Simulation summary

ωB97M-V//r²SCAN+rVV10 with a CCSD(T) cluster correction predicts that the reaction Si2H6(g) + H* → SiH3* + SiH4(g) (exchange with a surface group; the molecule's Si atom gives one of its own H atoms to the leaving group, and takes the surface's) at a surface Ge atom on hydrogen-terminated Ge(110) surface (1.36 nm² supercell) (remark: not checked against measurements) has a barrier height referenced to the adsorbed state of 2.00 eV, a transition-state energy relative to the separated reactants of 1.70 eV, a backward barrier from the adsorbed products of 2.32 eV and an Ea,overall incl. desorption (largest energy increase from any state to a later one) of 2.00 eV.

HSE06-D3(BJ)//r²SCAN+rVV10 predicts that the etch step (*O)2Si(OH)2 + H2O(g) → (*O)Si(OH)3 + *OH (H2O breaking the Si-O back bond; once the site has reacted with 1 H2O) on hydroxylated α-cristobalite SiO2(101) (4.9 OH/nm², single silanols) (cell area 1.63 nm²) (remark: r2SCAN+rVV10 missed its lab check on barriers; a higher saddle may lie on the way) has an E_act (adsorbed reactants → TS) of 1.49 eV, a transition-state energy relative to the separated reactants of 0.76 eV and an Ea,rev of 0.90 eV.

ωB97M-V//r²SCAN+rVV10 gives the reaction B2H6 → B2H5* + H* on Si0.5Ge0.5(100)-(2×1) with the dangling bond of each dimer atom saturated by one Cl (surface cell area 1.22 nm²) (remark: r2SCAN+rVV10 missed its lab check on barriers; a lower path may exist; one random arrangement of the alloy) a surface reaction barrier starting from the adsorbed state of 2.21 eV and a transition-state energy relative to the separated reactants of 2.00 eV.

ωB97M-V//r²SCAN+rVV10 with a CCSD(T) cluster correction predicts that the etch step (*Si)SiF3 → *SiF + SiF2(g) (SiF2 leaving; once the site has reacted with 2 HF) on Si(100) 2×1 with both atoms of every dimer bearing one H (1.18 nm² supercell) (remark: r2SCAN+rVV10 missed its lab check on barriers) has a barrier height of 2.34 eV, a backward barrier from the adsorbed product state of 0.58 eV and an Ea,overall (largest rise from any state to a later one, incl. desorption) of 2.34 eV.

ωB97M-V//r²SCAN+rVV10 predicts that the etch step (*N)SiF3 + CHF3(g) → *N(CHF2) + SiF4(g) (CHF3 breaking the last Si-N back bond; once the site has reacted with 2 HF) on Si3N4(0001) (beta phase) with surface concentrations of 6.0 × 10¹⁴ F/cm² and 6.0 × 10¹⁴ NH/cm² (1.50 nm² supercell) (remark: r2SCAN+rVV10 missed its lab check on barriers; a lower path may exist) has an E(TS) − E(adsorbed state) of 3.55 eV, a transition-state energy relative to the separated reactants of 3.18 eV, a backward barrier from the adsorbed product state of 3.88 eV and an Ea,overall (largest rise from any state to a later one, incl. desorption) of 3.55 eV.

ωB97M-V//r²SCAN+rVV10 predicts that the reaction O-H* + Hf(MeCp)2Me(OMe) → O-Hf(MeCp)2(OMe)* + CH4 (Hf(MeCp)2Me(OMe) = methoxo(methyl)bis(methylcyclopentadienyl)hafnium) on hydroxylated m-ZrO2(-111) with 4.5 bridging OH/nm² (surface cell area 1.33 nm²) (remark: r2SCAN+rVV10 missed its lab check on barriers; includes a rearrangement of the surface; other bonds change too) has a surface reaction barrier starting from the adsorbed state of 0.87 eV.

RPBE//r²SCAN+rVV10 gives the reaction O-H* + O-HfCl3* → (O)2HfCl2* + HCl (later ligand exchange; following O-H* + HfCl4 → O-HfCl3* + HCl; the grafted Hf is bonded to two O and one OH of the surface; one surface proton has also moved) on hydroxylated monoclinic HfO2(001), with 7.6 bridging OH per nm² (1.06 nm² cell) (remark: r2SCAN+rVV10 missed its lab check on barriers; may be largely strain; the saddle may be that of another motion) a forward activation energy of 0.92 eV, a backward barrier from an intermediate of 0.74 eV and an Ea,overall incl. desorption (largest energy increase from any state to a later one) of 0.93 eV.

HSE06-D3(BJ)//r²SCAN+rVV10 gives the reaction Ru(cymene)(chd) → C16H21Ru* + H* (by C-H scission; Ru(cymene)(chd) = (1,3-cyclohexadiene)(p-cymene)ruthenium) on amorphous WO3 with 4.1 OH per nm² (a model of tungsten's native oxide) (1.46 nm² cell) (remark: r2SCAN+rVV10 missed its lab check on barriers; a lower path may exist; an electron probably moves on adsorption; its electronic state is in doubt; one patch of a glass that a learned potential made; the adsorbed molecule is an ion) a surface reaction barrier starting from the adsorbed state of 1.50 eV.

optB88-vdW//r²SCAN+rVV10 predicts that the reaction Mo(C6H6)2 → C12H11Mo* + H* (by C-H scission) at a full inhibitor layer of (dimethylamino)trimethylsilane (bound by SiMe3(NMe2) → SiC5H14N* + ½ H2; 2.0 per nm²) on clean (110) facet of W (surface cell area 1.48 nm²) (remark: not checked against measurements; the inhibitors move aside, over an unknown barrier) has a surface reaction barrier starting from the adsorbed state of 1.92 eV.

optB88-vdW//r²SCAN+rVV10 gives the reaction RuO4 → RuO4* (between the inhibitors) at a full inhibitor layer of benzotriazole (bound by benzotriazole → C6H4N3* + ½ H2; 4.7 per nm²) on clean (111) facet of Cu (surface cell area 1.48 nm²) (remark: not checked against measurements; the adsorbed precursor is ionized, so this holds only at about one per cell; the inhibitors move aside, over an unknown barrier; the top may be a constrained point on the way into the layer) a surface reaction barrier starting from the adsorbed state of 1.59 eV.